Computed values

RPBE + Boltzmann transport predicts that Lu2Ni2In (space group No. 65) (with the a axis shorter than b) (remark: the same calculation in r2SCAN missed its lab check) has a ρph along the a axis at 295 K of 11.2 uOhm cm, a phonon-limited electrical resistivity along b at 295 K of 31.8 uOhm cm, a phonon-limited electrical resistivity along c at 295 K of 13.2 uOhm cm and a direction-averaged phonon-limited resistivity at 295 K of 15.3 uOhm cm. r²SCAN + spin-orbit coupling + Boltzmann transport gives LuAlSi (space group No. 63) (remark: the same calculation in r2SCAN missed its lab check) a ρph along the a axis at 295 K of 10.5 uOhm cm, a phonon-limited electrical resistivity along b at 295 K of 26.1 uOhm cm, a phonon-limited electrical resistivity along c at 295 K of 13.6 uOhm cm and a direction-averaged phonon-limited resistivity at 295 K of 14.5 uOhm cm. r²SCAN + spin-orbit coupling + Boltzmann transport predicts that rock-salt tantalum monocarbide (remark: the same calculation in r2SCAN missed its lab check; the phonons aren't converged) has an electron-phonon resistivity ρe-ph at T = 295 K of 22.2 uOhm cm and an electron-phonon resistivity ρe-ph at T = 373 K of 28.6 uOhm cm.